Simulation summary

| Crystal | Symmetry | System | Method | Lowest optical phonon at the zone centre (negative if imaginary) [cm⁻¹] |
|---|---|---|---|---|
| AuSn | #187 | at the lattice parameters of AuAl | r2SCAN | 153.1 |